Calculated properties

| Crystal | Space group | Case | Theory | Remark | Result |
|---|---|---|---|---|---|
| RuCoGa2 | Fm-3m | (110) surface, 8.3 Å film | HSE12s | - | work function φ 4.71 eV |
| ordered Cd0.5Zn0.5Se0.875Te0.125 | Pmm2 | neutral native zinc interstitial, 32-atom cell, from the pure elements | mBEEF | doubtful: it includes the strain energy of another functional's geometry | energy of formation 2.59 eV |